Computed values

crystal  space group  case  theory  remark  highest Γ-point phonon frequency [1/cm]
Nb3Mo3CuAl  R3, No. 146  -  MACE-MPA-0 (machine-learned potential)  without LO-TO splitting  280
CsLi2RhCl6  R-3, No. 148  -  MACE-MPA-0 (machine-learned potential)  without LO-TO splitting  309
V5NbC2N4  Amm2, No. 38  -  DFT (PBEsol)  without LO-TO splitting  787
Al3PAs2  P3m1, No. 156  +2% uniaxial deformation along [1-100]  DFT (r2SCAN)  without LO-TO splitting  433
AgRbK2OI2  I4mm, No. 107  -  r²SCAN+D3(BJ)  without LO-TO splitting  477
L12 VIr3  -  P = 3 GPa  hybrid DFT (HSE06)  without LO-TO splitting  197
Cu2CdSnS2Se2  C2  +1.5% biaxial strain in the (001) plane, other dimensions held  PET-OMAD-S (machine-learned potential)  without LO-TO splitting  299
Cu2TeBr6  R-3, No. 148  +2.4% uniaxial deformation along [1-100]  rVV10  without LO-TO splitting  195
Al4As3Sb  Pmm2  -0.5% biaxial strain in the (001) plane  DFT (PBEsol)  without LO-TO splitting  373
gamma-caesium lead iodide  -  -  DFT (PBEsol)  without LO-TO splitting  116
Zr3Mo3N4  R32, No. 155  -  DFT (PBEsol)  without LO-TO splitting  623
LaRhP  I41md, No. 109  -1.6% uniaxial deformation along [110]  MACE-MPA-0 (machine-learned potential)  without LO-TO splitting  260
K4CdBi2  R-3m, No. 166  -  PET-OMAD-S (machine-learned potential)  without LO-TO splitting  195
MgAl2Se4  I-42m  -  PET-OMAD-S (machine-learned potential)  without LO-TO splitting  406
LuO2  C2/m, No. 12  -  DFT (PBEsol)  without LO-TO splitting  895
In2HfZn3  P4/mmm  -  hybrid DFT (HSE06)  without LO-TO splitting  138
Hg3ZnS2Se2  Cmm2  -  DFT (PBEsol)  without LO-TO splitting  276
CuGa3P2Te2  P-4m2, No. 115  -  DFT (r2SCAN)  without LO-TO splitting  348
lead diselenide  I4/mcm, No. 140  (001) biaxial strain, ε = +1.5%  DFT (LDA)  without LO-TO splitting  259
LiSbO2  C2/c, No. 15  -  DFT (r2SCAN)  without LO-TO splitting  619
gallium orthoniobate  Cmcm, No. 63  using the LuNbO4 cell parameters  DFT (PBEsol)  without LO-TO splitting  873
Mg2HfO4  Fd-3m, No. 227  P = 12 GPa  DFT (PBEsol)  without LO-TO splitting  834
ordered CdS0.6Se0.4  I-4m2, No. 119  +2% uniaxial deformation along [001]  DFT (r2SCAN)  without LO-TO splitting  284
LiHgBr3  C2/m, No. 12  (001) biaxial strain, ε = -1%  rVV10  without LO-TO splitting  273